DFT results

[DFT-HSE06] interstitial C near the interface of SiO2 on 4H-SiC(1-100), 6.2 Å into the 4H-SiC from interface 2, bonded to 1 C + 2 Si at charge +2, bonded to 4 Si at charge -2 (remark: one site in one model): total spin magnetization in charge state +2 = 0.00 Bohr magnetons, d_min of the C atom (bond to C, q = +2) = 1.256 angstrom, q_IAO(C), charge state +2 = -0.28 e
[DFT-HSE06] an O vacancy with added H near the interface of amorphous Al2O3 on amorphous SiO2, 0.5 Å into the amorphous Al2O3 from interface 2 (remark: one site in one model): total spin magnetization in charge state 0 = 1 Bohr magnetons, minimum bond length at the H atom (H–Al bond), charge state 0 = 1.618 angstrom, q_IAO(H), charge state 0 = -0.25 e, maximum Hirshfeld spin moment on a single atom (Al), charge state 0 = 0.35 Bohr magnetons
[RPBE-D3(0) on r²SCAN+rVV10 geometries] one B atom on free-standing monolayer h-BN with a 21.8° tilt boundary of pentagons and heptagons, with B-B bonds, the relaxed defect's two sides differ, and one is called the upper, where it lands from below (remark: bonds of the sheet break open): net spin moment = 1 Bohr magnetons
[DFT-HSE06] Al₂O₃/Al₀.₂₅Ga₀.₇₅N(0001) interface with a nearby nitrogen vacancy, 3.5 Å into the Al0.25Ga0.75N from interface 2, the N face, (000-1), of Al0.25Ga0.75N against Al2O3, at a site bonded to 4 Ga (remark: one site in one model): total spin magnetization in charge state +2 = 1 Bohr magnetons, smallest Ga-Ga interatomic distance across the vacant site (charge state +2) = 3.42 angstrom, maximum Hirshfeld spin moment on a single atom (Ga), charge state +2 = 0.18 Bohr magnetons
[DFT-HSE06] a Zn vacancy with added H near the interface of amorphous Al2O3 on ZnO(11-20), 2.3 Å into the ZnO from interface 1 (remark: one site in one model; the defect moves or rebonds away from this site): total spin magnetization in charge state +3 = 0.00 Bohr magnetons, minimum bond length at the H atom (H–O bond), charge state +3 = 0.975 angstrom, q_IAO(H), charge state +3 = 0.38 e
[DFT-HSE06] V_Ga near the interface of SiO₂ with the (11̄00) face of GaN, 6.2 Å into the GaN from interface 2, at a site bonded to 4 N (remark: one site in one model; a broken-symmetry spin state): total spin magnetization in charge state +1 = 0.00 Bohr magnetons, smallest N-N interatomic distance across the vacant site (charge state +1) = 3.53 angstrom, maximum Hirshfeld spin moment on a single atom (N), charge state +1 = -0.76 Bohr magnetons
[DFT-HSE06] oxygen interstitial close to the SiO₂/Si₃N₄ interface, 5.8 Å into the amorphous SiO2 from interface 1, bonded to 1 O + 1 Si at charge 0, bonded to 2 Si at charge -2 (remark: one site in one model; the defect moves or rebonds away from this site; its depth differs with its charge): total spin magnetization in charge state -2 = 0.00 Bohr magnetons, minimum bond length at the O atom (O–Si bond), charge state -2 = 1.581 angstrom, q_IAO(O), charge state -2 = -0.92 e
[HSE06+D3(BJ)] (V_O + H) complex near the interface of an amorphous Al₂O₃ layer on SnO(001), 2.7 Å into the SnO from interface 1 (remark: one site in one model): total spin magnetization in charge state 0 = 1 Bohr magnetons, minimum bond length at the H atom (H–Sn bond), charge state 0 = 2.026 angstrom, q_IAO(H), charge state 0 = -0.24 e, maximum Hirshfeld spin moment on a single atom (Sn), charge state 0 = 0.23 Bohr magnetons